DD-PBE0 run on Mg2Cd3Se2Te3 (I-4m2), Na substituting for Mg, 1 in 6 finished: computed energy gap between occupied and unoccupied states = 0.000 eV
Hartree-Fock run on TiN3Cl3 (P-1), neutral v_{Cl} center (site 2 of 3), 28-atom simulation cell finished: computed energy gap between occupied and unoccupied states = 10.90 eV
DFT-HSE06 run on M-type GdTaO4 (C2/c), Re_{Ta} center, 1 out of 4 finished: computed energy gap between occupied and unoccupied states = 2.335 eV, cell spin magnetic moment = 30 μ_B, highest spin magnetic moment among all atomic sites = 6.950 μ_B
HISS run on W4MoS7Se3 (Cm), neutral v_{W} center (site 2 of 4), 30-atom simulation cell finished: computed energy gap between occupied and unoccupied states = 0.000 eV
rev-vdW-DF2 run on LiAuP2 (Cc), neutral v_{Au} center, 32-atom simulation cell finished: computed energy gap between occupied and unoccupied states = 0.000 eV
DFT-HSE06 run on In7N2PAs4 (Imm2), neutral In vacancy (site 5 of 7), 28-atom cell finished: computed energy gap between occupied and unoccupied states = 0.000 eV
AM05 run on rocksalt SnTe, Ir_{Sn} center, 1 out of 16 finished: computed energy gap between occupied and unoccupied states = 0.000 eV
PBE0-1/3 run on SrCaPb (Pnma), Ga_{Pb} center, 1 out of 8 (remark: doubtful: the moment doesn't fit the electron count, so bands are partly filled on this k-mesh) finished: computed energy gap between occupied and unoccupied states = 0.000 eV, cell spin magnetic moment = 0.750 μ_B, highest spin magnetic moment among all atomic sites = 0.239 μ_B
DFT-HSE06 run on HfZrTiPdNi3As4 (P1) finished: computed energy gap between occupied and unoccupied states = 0.000 eV
DFT-HSE06 run on HfTiSe4 (Imma), neutral Ti-on-Hf antisite, 24-atom cell finished: computed energy gap between occupied and unoccupied states = 0.155 eV
DFT (LDA) run on In7GaAs7Sb (Cm), neutral v_{In} center (site 4 of 5), 32-atom simulation cell finished: computed energy gap between occupied and unoccupied states = 0.000 eV
DFT-PBEsol run on MnAl5 (P-62m), neutral Mn vacancy, 36-atom cell finished: computed energy gap between occupied and unoccupied states = 0.000 eV
r2SCAN+rVV10 run on La3LuO6 (R-3), N_{O} center (site 1 of 2), 1 out of 24 finished: computed energy gap between occupied and unoccupied states = 1.227 eV
DFT-HSE06 run on CuHg2GaTe4 (I-42m), Pb_{Cu} center, 1 out of 4 finished: computed energy gap between occupied and unoccupied states = 0.000 eV
vdW-DF3-opt2 run on WMoS2Te2 (P-3m1), Br_{Te} center (site 2 of 2), 25% Br-doped finished: computed energy gap between occupied and unoccupied states = 0.000 eV
DFT-PBEsol run on In4AlSb5 (I-4m2), Te substituting for Sb (site 3 of 3), 20% Te finished: computed energy gap between occupied and unoccupied states = 0.000 eV
HSE12 run on SbS (P-3m1), Si_{Sb} center (site 2 of 3), 1 out of 24 (remark: doubtful: the moment doesn't fit the electron count, so bands are partly filled on this k-mesh) finished: computed energy gap between occupied and unoccupied states = 0.000 eV, cell spin magnetic moment = 1.496 μ_B, highest spin magnetic moment among all atomic sites = 0.214 μ_B
TM run on Pb3SnSe4 (Cmmm), Au_{Pb} center (site 1 of 2), 1 out of 12 finished: computed energy gap between occupied and unoccupied states = 0.000 eV
DFT-PBEsol run on Sr2SbBr (R-3m), neutral v_{Br} center, 28-atom simulation cell finished: computed energy gap between occupied and unoccupied states = 0.127 eV
DFT-PBEsol run on In2AsSb (Pm), Sn_{Sb} center (site 3 of 3), 1 out of 6 finished: computed energy gap between occupied and unoccupied states = 0.000 eV
DFT (LDA) run on In4P2AsSb (Cm), S_{As} center (site 2 of 2), 1 out of 4 finished: computed energy gap between occupied and unoccupied states = 0.000 eV
r2SCAN+rVV10 run on Rb2HfClBr5 (I4mm), S substituting for Br (5-fold site), 1 in 20 finished: computed energy gap between occupied and unoccupied states = 1.366 eV
BEEF-vdW run on Zr2TiSn2Se10 (P3m1), neutral v_{Sn} center (site 2 of 2), 45-atom simulation cell finished: computed energy gap between occupied and unoccupied states = 0.000 eV
DFT-PBEsol run on Ta2Nb3V2N7 (P3m1), Cl_{N} center (site 4 of 7), 14.3% Cl-doped finished: computed energy gap between occupied and unoccupied states = 0.000 eV